Simulation summary

According to HSE06 hybrid DFT, interstitial H near the interface of SiO2 on Si0.75Ge0.25(110) strained to Si (9.4 Å into the Si0.75Ge0.25 from interface 2, bonded to 1 Ge + 1 Si at charge +1, bonded to 1 Si at charge -1) (remark: one site in one model; shallow levels aren't counted; includes a wider rearrangement of the stack; its depth differs with its charge) has a q(E_F = E_VBM), Si0.75Ge0.25 of 1 e and a favored charge state under n-type-limit conditions, E_F = E_C of Si0.75Ge0.25 of -1 e.